compound & space group & method & remark & formation enthalpy [eV atom⁻¹] \\
\hline
orthorhombic Al$_{5}$Bi$_{2}$AsSe$_{3}$ & Pmm2, orthorhombic & PBEsol+D3(BJ) & - & -0.27 \\
orthorhombic MgSnPAs & I2$_{1}$2$_{1}$2$_{1}$, orthorhombic & LDA & doubtful: it includes the strain energy of another functional's geometry & -0.29 \\
Zn2CdHgSe4 & I-42m & r²SCAN & - & -0.66 \\
trigonal Zr$_{2}$N & P-31m, trigonal & SevenNet-0 (machine-learned potential) & - & -1.25 \\
monoclinic HfMoGe$_{4}$ & C2/m, monoclinic & r²SCAN+SOC & - & -0.18 \\
hexagonal HfGa$_{2}$ & P6/mmm, hexagonal & rMS-RPBEl & - & -0.38 \\
SnSbAsO6 & P312 & SOGGA & - & -1.38 \\
trigonal InGa$_{5}$PBi$_{5}$ & P3m1, trigonal & HSE & - & -0.02 \\
In5Sn & Cmmm & PET-OMAD-S (machine-learned potential) & - & 0.00 \\
tetragonal CaZnBi & I4/mmm, tetragonal & optB86b-vdW & - & -0.43 \\
orthorhombic Ir$_{5}$Pt & Cmmm, orthorhombic & HSE & - & 0.05 \\
tetragonal AlZr$_{3}$Ti$_{2}$ & P4/mmm, tetragonal & LDA & - & -0.10 \\